Within PBE, NaGd2CuS4 (R3m) is found to have a maximum local magnetic moment of 6.88 μ_B, a spontaneous magnetization of 0.00 T and a min(E_non-FM) − E_FM of -6 meV per magnetic atom. Within r2SCAN, NaMn(SO4)F (C2/c) is found to have a maximum local magnetic moment of 4.10 μ_B, a spontaneous magnetization of 0.00 T and a min(E_non-FM) − E_FM of -21 meV per magnetic atom.